Computed values

Crystal	Case	Theory	Remark	Adsorption energy E_ads (negative = bound) [eV]	Change in E_ads with respect to the pristine surface (positive = less strongly bound) [eV]
atomic I adsorbed on Ru(0001) precovered with 4.9 C2H5 per nm²	1.02 nm² cell	r²SCAN+rVV10//rev-vdW-DF2	the same calculation in rev-vdW-DF2 missed its lab check on clean surfaces; the layer has a lower arrangement that the search missed; the search may have missed a lower arrangement of the layer	-3.61	0.30